formula; case; method; remark; E(segregated defect) − E(same defect in bulk Si) [eV]
diffusion of the pair of substitutional Ge and a vacancy on Si sites along the Σ13 (510)[001] symmetric tilt grain boundary in diamond-cubic Si; charge 0; hybrid DFT (HSE06); not checked against measurements; -1.69